Compound, Symmetry, Case, Functional, Remark, Result, observed
PdAuF4, "C2/c, No. 15", 197Au Mössbauer spectrum, DFT-r2SCAN, -, quadrupole splitting ΔE_Q of Au 1.79 mm/s; V_zz at the Au nucleus 16.6 ×10²¹ V/m²; asymmetry parameter of the electric field gradient at Au 0.35, -
CuAuAl, C2/m, 197Au Mössbauer spectrum, DFT-r2SCAN, -, quadrupole splitting ΔE_Q of Au 1.53 mm/s; V_zz at the Au nucleus 13.6 ×10²¹ V/m²; asymmetry parameter of the electric field gradient at Au 0.62, -
B1 NaBr, -, -, LAK, -, B_0 25 GPa, "bulk modulus = 19.9 GPa (rocksalt, 293 K)"
SrBiTeO6, P-31c, -, DFT-r2SCAN, -, 6s orbital population per Bi atom (occupied states) 1.5; centroid of the occupied Bi 6s PDOS (E_VBM = 0) -8.98 eV; 6p orbital population per Bi atom (occupied states) 1.2; centroid of the occupied Bi 6p PDOS (E_VBM = 0) -4.80 eV; 5s orbital population per Te atom (occupied states) 0.7; centroid of the occupied Te 5s PDOS (E_VBM = 0) -10.27 eV, -
RhIrAl2, "P4/mmm, No. 123", -, DFT-r2SCAN, -, V_zz at the Ir nucleus 2.90 ×10²¹ V/m²; asymmetry parameter of the electric field gradient at Ir 0.00; magnitude of e²qQ/h at the Ir site 57.3 MHz; maximum iridium nuclear quadrupole resonance (NQR) frequency 28.6 MHz, -
Mg3IrIn, "P21/m, No. 11", 193Ir Mössbauer spectrum, DFT-r2SCAN, -, quadrupole splitting ΔE_Q of Ir -1.05 mm/s; V_zz at the Ir nucleus -6.80 ×10²¹ V/m²; asymmetry parameter of the electric field gradient at Ir 0.03, -
Ac2Br5, "P21/m, No. 11", -, r2SCAN+rVV10, -, nearest-neighbour Ac–Br distance 3.11 Å, -
Rb2U3IrO12, R-3m, -, DFT-r2SCAN, -, V_zz at the Ir nucleus -25.6 ×10²¹ V/m²; asymmetry parameter of the electric field gradient at Ir 0.04, -
Fe2Ni9Sb, "P4/mmm, No. 123", -, r2SCAN + spin-orbit coupling, -, orbital moment of Fe for c-axis magnetisation 0.051 μ_B; Fe orbital moment for magnetization along the a axis 0.052 μ_B, -
cubic Cu3NbSe4(100)/orthorhombic Cs2Se3(010) junction, -, -, r2SCAN+rVV10, -, work of interfacial separation 0.55 J m-2; interfacial dipole 2.14 eV, -
Pd6AgAu2, "C2/m, No. 12", -, DFT-r2SCAN, -, asymmetry parameter of the electric field gradient at Ag 0.31; V_zz at the Au nucleus -2.08 ×10²¹ V/m²; asymmetry parameter of the electric field gradient at Au 0.52; magnitude of e²qQ/h at the Au site 27.5 MHz; maximum gold nuclear quadrupole resonance (NQR) frequency 14.4 MHz, -
Ni2RuIr2, "Immm, No. 71", -, DFT-r2SCAN, -, asymmetry parameter of the electric field gradient at Ru 0.11, -
Ca5Ga6O14, "Cmc21, No. 36", "point defect Mg_Ga, 8b (0.24 0.1 0.27), allowed μ_i giving the lowest defect E_form", r2SCAN with HSE06 band edges, -, formation energy (E_F = E_g/2) 0.91 eV, -
Ti2FeNiPt2Ga2, "P-4m2, No. 115", -, r2SCAN + spin-orbit coupling, -, orbital moment of Fe for c-axis magnetisation 0.024 μ_B; Fe orbital moment for magnetization along the a axis 0.025 μ_B, -
PbVI4, C2/m, -, r2SCAN + spin-orbit coupling, -, orbital magnetic moment of lead with spins along [1 0 −0.40] -0.003 μ_B; orbital magnetic moment of vanadium with spins along [1 0 −0.40] 0.021 μ_B, -
Tl2CrCl6, Fm-3m, -, DFT-r2SCAN, -, magnetic ordering (Curie) temperature 227 K; magnon stiffness 650 meV Å²; exchange stiffness 2.4 pJ/m, -
InSbO4, P21/c, "Pm on In's site, in the growth that favours it most", r2SCAN with HSE06 band edges, -, formation energy (E_F = E_g/2) 1.06 eV, -
tetragonal scheelite BiVO4, "I41/a, No. 88", structure relaxed at the r²SCAN level, evGW0, -, calculated E_g^dir 3.68 eV, -
Sr2FePtO6, "C2/m, No. 12", -, DFT-HSE06, -, maximum absolute local magnetic moment on Fe (atomic-sphere integration) 4.09 μ_B; maximum absolute local magnetic moment on Pt (atomic-sphere integration) 0.41 μ_B; maximum absolute local magnetic moment on O (atomic-sphere integration) 0.18 μ_B, -
Ca2CdP2, Cmc21, -, HSE06 + spin-orbit coupling, -, "Seebeck coefficient along a at zero doping and T = 900 K -372 μV/K; intrinsic Seebeck coefficient along the b axis at 900 K 124 μV/K; S_c (undoped, 900 K) -272 μV/K", -
CuAuSe4, "P21/m, No. 11", CB electrons, r2SCAN + spin-orbit coupling, "The undoped crystal's own electrons and holes change the coefficient by 10 μV/K or more up to 10¹⁸ per cm³ at 300 K, up to 10¹⁹ at 600 K and up to 10²⁰ at 900 K, and the second set's often at heavier doping and lower temperature too. Those values hang on the gap, and on giving electrons and holes the same relaxation time. r2SCAN usually makes a gap too narrow. HSE06 gives these bands a gap of 0.52 eV", maximum PF/τ at room temperature 5.3 ×10¹⁰ W/(m K² s); maximum PF/τ at 600 K 16 ×10¹⁰ W/(m K² s); maximum PF/τ at 900 K 27 ×10¹⁰ W/(m K² s), -
AuRhSe4, "P2/m, No. 10", -, DFT-r2SCAN, -, V_zz at the Au nucleus 24.4 ×10²¹ V/m²; asymmetry parameter of the electric field gradient at Au 0.35; magnitude of e²qQ/h at the Au site 323 MHz; maximum gold nuclear quadrupole resonance (NQR) frequency 165 MHz, -
La3IrGa, "C2/m, No. 12", 193Ir Mössbauer spectrum, DFT-r2SCAN, -, quadrupole splitting ΔE_Q of Ir -1.23 mm/s; V_zz at the Ir nucleus -7.29 ×10²¹ V/m²; asymmetry parameter of the electric field gradient at Ir 0.77, -
double perovskite Sr2ScReO6, -, -, r2SCAN shifted to the HSE06 gap, -, direct absorption coefficient at 589 nm 25 per μm, -